Simulation summary

Task: estimate the r2SCAN meta-GGA result for Ba2AuAs [Fm-3m].
Answer: formation energy -1.15 eV/atom

Q: What does GGA-PBEsol give for cubic InCuPtTi [F-43m, No. 216] (remark: without LO-TO splitting)?
A: The highest zone-center phonon is 198 cm-1.

Q: What does HSE06 hybrid DFT give for tetragonal InCdRh2 [P4/mmm, No. 123]?
A: The elastic constant C13 is 127.0 GPa, the elastic constant C33 is 215.3 GPa, the elastic constant C44 is 96.22 GPa, the Poisson's ratio (Hill average) is 0.303, the longitudinal speed of sound in a polycrystal is 4.806 km/s and the transverse speed of sound in a polycrystal is 2.554 km/s.

Q: What does DFT-LDA give for triclinic InScRb2I4Br2 [P-1, No. 2]?
A: The volume is 37.9 Å³/atom.

Q: What does AM05 give for InB4AsSb4 [R3m]?
A: The calculated band gap is 0.00 eV.

Task: estimate the PET-OMAD-S (machine-learned potential) result for trigonal K2Rb3CsAs2 [P3m1, No. 156].
Answer: volume 40.3 Å³/atom

Q: What does OFR2 give for monoclinic PtSrBaCl [P2_1/m, No. 11]?
A: The density of states within about 0.2 eV of the Fermi level is 0.404 states/eV per atom.

Task: estimate the SevenNet-0 (machine-learned potential) result for cubic GaMn [Pm-3m, No. 221] (remark: without LO-TO splitting).
Answer: highest zone-center phonon 176 cm-1

Q: What does PET-MAD-S 1.6 (machine-learned potential) give for cubic Au3AsSe4 [P-43m, No. 215]?
A: The volume is 22.2 Å³/atom.

Q: What does GGA-PBEsol give for monoclinic Li3SbSe3S [Cm, No. 8] (remark: doubtful)?
A: The hole mass (harmonic mean over directions) is 0.633 m_e.

Q: What does HSE06 hybrid DFT give for tetragonal Al5NbTi2 [I4/mmm, No. 139]?
A: The calculated band gap is 0.00 eV.

Task: estimate the optB88-vdW result for Si6GeCSn4 [C2] (+2.4% biaxial strain in the (001) plane, other dimensions held).
Answer: density of states within about 0.4 eV of the Fermi level 0.149 states/eV per atom

Task: estimate the r2SCAN meta-GGA result for L12 Pt3Ti [Pm-3m, No. 221].
Answer: electron-phonon coupling constant λ 0.107 and electrons' mean free path at 300 K 46.74 nm

Q: What does r2SCAN meta-GGA give for orthorhombic AlMgB4 [Immm, No. 71]?
A: The formation energy is -0.15 eV/atom.

Q: What does HSE06 hybrid DFT give for tetragonal Ru2BaAsP [I4mm, No. 107]?
A: The formation energy is -1.00 eV/atom.

Q: What does GGA-PBEsol give for rhombohedral GaSc4N5 [R-3m, No. 166] (remark: doubtful)?
A: The static dielectric constant is 50.4.

Q: What does GGA-PBEsol give for tetragonal PdBaTe2 [I-4m2, No. 119]?
A: The resistivity times mean free path, ρλ (mean over directions) is 28.86 10⁻¹⁶ Ω m², the resistivity times mean free path, ρλ (in the basal plane) is 26.45 10⁻¹⁶ Ω m², the resistivity times mean free path, ρλ (along c) is 35.32 10⁻¹⁶ Ω m², the Poisson's ratio (Hill average) is 0.333, the longitudinal speed of sound in a polycrystal is 3.467 km/s and the transverse speed of sound in a polycrystal is 1.736 km/s.

Task: estimate the r2SCAN meta-GGA result for rhombohedral ZnGaIrCa [R3m, No. 160].
Answer: resistivity from phonons at 300 K (in the basal plane) 21.18 μΩ cm, resistivity from phonons at 300 K (along c) 171.5 μΩ cm, electron-phonon coupling constant λ 0.578 and electrons' mean free path at 300 K 5.208 nm

Q: What does DFT-LDA give for Ca4PBiBrCl [P2/m]?
A: The hole mass (harmonic mean over directions) is 0.318 m_e and the highest zone-centre vibration of the computed cell is 259.7 cm⁻¹.

Q: What does rVV10 give for rhombohedral Ge3In2S6 [R3m, No. 160]?
A: The elastic constant C33 is 39.25 GPa, the elastic constant C44 is 14.75 GPa and the Poisson's ratio (Hill average) is 0.297.

Q: What does PBEsol+D3(BJ) give for rhombohedral BiLi2NaBr6 [R-3, No. 148]?
A: The volume is 26.6 Å³/atom.

Task: estimate the r2SCAN+SOC result for Ag3Al [Cmmm] (on the lattice of Zn3Al).
Answer: density of states within about 0.2 eV of the Fermi level 0.244 states/eV per atom

Task: estimate the BLYP result for rhombohedral AlNb2N [R-3m, No. 166].
Answer: volume 14.8 Å³/atom

Task: estimate the PET-MAD-S 1.6+D3(BJ) (machine-learned potential) result for orthorhombic Al2In3Sb5 [Imm2, No. 44].
Answer: mean lattice thermal conductivity at 300 K 9.929 W/(m K) and mean lattice thermal conductivity at 300 K with a single isotope of each element 9.973 W/(m K)

Task: estimate the HSE06+D3 result for rhombohedral Zr3S2Se4 [R3, No. 146].
Answer: volume 25.1 Å³/atom

Task: estimate the rVV10 result for cubic KPN2 [Fd-3m, No. 227].
Answer: shear modulus (Hill average) 103.1 GPa, Young's modulus (Hill average) 256.9 GPa, elastic constant C11 246.2 GPa, elastic constant C12 129.1 GPa and elastic constant C44 150.6 GPa

Q: What does HSE06 hybrid DFT give for monoclinic Cu3Ga2LaO6 [C2/m, No. 12]?
A: The calculated band gap is 2.59 eV.

Task: estimate the QSGW result for cubic RuCa2H6 [Fm-3m, No. 225].
Answer: calculated band gap 4.88 eV

Task: estimate the GGA-PBEsol result for trigonal Tl2CsI3 [P-3m1, No. 164].
Answer: formation energy -1.05 eV/atom

Task: estimate the WC result for cubic InCu4Sc [F-43m, No. 216].
Answer: formation energy -0.29 eV/atom

Task: estimate the r2SCAN+D3(BJ) result for monoclinic VNbCa3O8 [Cm, No. 8].
Answer: highest zone-centre vibration of the computed cell 920.1 cm⁻¹

Task: estimate the HSE06 hybrid DFT result for orthorhombic AlIn4As5 [Imm2, No. 44].
Answer: calculated band gap 0.79 eV